Simulation summary

| crystal | symmetry | functional | formation energy [eV/atom] | experimental value |
|---|---|---|---|---|
| HfSi | P63/mmc | DFT-r2SCAN | -0.21 | HfSi (Pnma): formation enthalpy = -34 kcal/mol (298 K, listed as formation energy) |
| BaSiF6 | Fm-3m | DFT-r2SCAN | -3.70 | BaSiF6 (R-3m): formation enthalpy = -2894 kJ/mol (298 K) |
| Be2Cd2STe3 | Pmm2 | PET-MAD-S 1.6 (machine-learned potential) | -0.55 | - |
| SrCO3 | Imm2 | DFT-PBEsol | -2.32 | SrCO3 (Pnma): formation enthalpy = -1220.1 kJ/mol (298 K) |
| Ba3SiSeS3O | R3m | DFT-PBEsol | -1.93 | - |
| BeCd3SeTe3 | Amm2 | DFT-r2SCAN | -0.56 | - |
| Lu2O2Se | P-3m1 | DFT-PBEsol | -3.10 | - |
| SnGe3O4 | P1 | rVV10 | -1.36 | - |